compound & case & theory & remark & slab energy in excess of the bulk crystal and free HCl at 0 K, divided by the total area of both surfaces [J/m^2] & E$_{rel}$ w.r.t. monoclinic P21/c bulk and HCl(g) at 0 K [meV per cation] & relative energy (vs. this slab's lowest-energy structure found) [meV per cation] \\
\hline
polar o-phase (Pca21) Hf$_{0.5}$Zr$_{0.5}$O$_2$ (101) film with 8 layers of metal ions and vacuum on both sides & P ∥ c, alternating Hf/Zr planes, 3 HCl(ads)/37 Å² on each face & r²SCAN+rVV10 & not checked against measurements; includes the effect of the field from its faces' net charge; it may have no barrier to the lower form; only metastable & 0.088 & 63.9 & 108 \\